Computed values

When the gas-phase proton-transfer reaction Pt(CH2CHCH2)2 + CH3CH2OH → Pt(CH2CHCH2)(CH3CH2O) + CH3CHCH2 is calculated with transition-state theory with Eckart tunneling on r2SCAN-D4//ωB97X-D3(BJ) (remark: the same calculation in ωB97M-V missed its lab check on rates), the log10 of the high-pressure-limit rate constant (cm³ molecule⁻¹ s⁻¹) at 100 °C is -20.1, the log10 of the high-pressure-limit rate constant (cm³ molecule⁻¹ s⁻¹) at 200 °C is -19.0, the log10 of the high-pressure-limit rate constant (cm³ molecule⁻¹ s⁻¹) at 300 °C is -18.3 and the log10 of the high-pressure-limit rate constant (cm³ molecule⁻¹ s⁻¹) at 400 °C is -17.7. When the gas-phase abstraction Ta((CH3)3CN)(N(CH3)2)3 + OH → Ta(CH3C(CH2)(CH3)N)(N(CH3)2)3 + H2O is calculated with transition-state theory with Eckart tunneling on PW6B95-D3(BJ)//ωB97X-D3(BJ) (remark: not checked against measurements; overstated, as the saddle lies below the reactants; the pair may be trapped as a complex), the log10 of the high-pressure-limit rate constant (cm³ molecule⁻¹ s⁻¹) at 100 °C is -11.2, the log10 of the high-pressure-limit rate constant (cm³ molecule⁻¹ s⁻¹) at 200 °C is -11.6, the log10 of the high-pressure-limit rate constant (cm³ molecule⁻¹ s⁻¹) at 300 °C is -11.8 and the log10 of the high-pressure-limit rate constant (cm³ molecule⁻¹ s⁻¹) at 400 °C is -11.9.